First-principles data

r2SCAN predicts that the lithium protactinium neptunium oxide LiPaNpO6 (#163) has a number of electrons in occupied 6d states per Pa atom of 1.5, a band center ε_6d − E_VBM of occupied Pa states of -3.46 eV, a number of electrons in occupied 5f states per Pa atom of 1.4, a band center ε_5f − E_VBM of occupied Pa states of -2.21 eV, a number of electrons in occupied 6d states per Np atom of 1.6 and a band center ε_6d − E_VBM of occupied Np states of -3.66 eV.

r2SCAN gives intermetallic Ca8RhIn2 (#12) a g(EF) of 0.82 per eV per atom.

r²SCAN+rVV10 gives intermetallic Pt2SnBi2 (#11) a ⟨q_Bader⟩(Pt) of -0.93 e, a ⟨q_Bader⟩(Sn) of 0.87 e and a ⟨q_Bader⟩(Bi) of 0.50 e.

r2SCAN gives TiIr (Cmcm) a reflection dip wavelength λ_dip of 490 nm and a dip reflectivity R_dip of 53 %.

r2SCAN predicts that the scandium neptunium oxide Sc6NpO12 (#148) has an E_f of -3.7 eV/atom.

r²SCAN+rVV10 gives the actinium thallium oxide AcTl2O (#129) a (ρλ)_max (worst transport axis) of 726 ×10⁻¹⁶ Ω m².

r²SCAN+rVV10 gives C6H8N6O4 (#2) an electron effective mass along a direction 22° from [10−1] of 2.8 m0 and an electron effective mass along a direction 7° from [101] of 5.9 m0.

r2SCAN predicts that B2 CdNd has a real part of the dielectric constant at a wavelength of 633 nm of -1.9 and an optical dielectric constant (imaginary part, 633 nm) of 18.